Calculated properties

Compound, Space group, Method, Result
Cs2LiCdF6, Fm-3m, r2SCAN meta-GGA, on-site magnetic moment m_Cd 0.17 Bohr magnetons; on-site magnetic moment m_F 0.14 Bohr magnetons
Fe5Al, C2/m, r2SCAN meta-GGA, magnetization 2.03 T; spin polarization P at the Fermi energy -47 %
Cs12O3Cl5, P-62m, r2SCAN+rVV10, dNN(Cs–O) 2.74 Å; dNN(Cs–Cl) 3.42 Å
RbAgHfSeS2, P21/m, r2SCAN+rVV10, me* along b 0.31 m_0; conduction-band effective mass 10° off the bc-plane normal 1.2 m_0; effective mass mn* for electrons 10° away from the c axis 3.8 m_0